With r2SCAN+U, we obtain for V2Ca2BaO8 in P-3, no. 147 a net spin moment of 0.00 μB per atom.
With DFT-r2SCAN, we obtain for NiFe4 in Fmmm, no. 69 a ρ of 8.13 g/cm3, a decomposition energy ΔEd (compound minus competing phases) of 36 meV/atom, a cohesion energy of 4.68 eV/atom and a DOS(EF) of 0.78 per eV per atom.
With DFT-r2SCAN, we obtain for V2ZrCaO8 in I-4m2, no. 119 a net spin moment of 0.00 μB per atom.
Calculations on K2Fe2O7B2 in P321, no. 150 with r2SCAN+U yield a net spin moment of 0.00 μB per atom.